Computed values

crystal; space group; case; theory; remark; formation energy [eV atom⁻¹]
LuScFe4C4; F222, orthorhombic; -; PBEsol; -; -0.39
stannite Ag2CdGeSe4; -; -; LDA; doubtful: it includes the strain energy of another functional's geometry; -0.21
CdHgZn2Sn4Sb8; C2, monoclinic; -; MACE-MPA-0 (machine-learned potential); -; 0.00
WSSe; Pmma, orthorhombic; isolated sheet, 1-layer slab; rVV10; -; -0.59
V6Cr5In; Immm, orthorhombic; -; SevenNet-l3i5 (machine-learned potential); -; 0.00
YbOBr (ytterbium oxybromide); P4/nmm, tetragonal; -; r2SCAN+D3(BJ); doubtful; -2.80
Cs3AgAuI; C2/c, monoclinic; -; LDA; doubtful: it includes the strain energy of another functional's geometry; -0.48
Ni5SnAs2; Immm, orthorhombic; -; r2SCAN; -; -0.24
MgZr6Bi2; P-62m, hexagonal; -; SevenNet-0 (machine-learned potential); -; -0.14
CaNbB4; P6/mmm, hexagonal; -; LDA; doubtful: it includes the strain energy of another functional's geometry; -0.60
ZnHgPb8Se8Te2; Amm2, orthorhombic; -; PBEsol; -; -0.39
RuRhAl2; Fm-3m, cubic; -; MACE-MPA-0 (machine-learned potential); -; -0.93
RbICl; Cmcm, orthorhombic; -; PBEsol; -; -1.32
BaZn2AlGe; I4mm, tetragonal; -; HSE06; doubtful: it includes the strain energy of another functional's geometry; -0.35
CoSb2-type iridium pernitride; -; -; TPSS; doubtful: it includes the strain energy of another functional's geometry; 0.50
Y2HfN3; P-3m1, trigonal; -; PBEsol; -; -1.90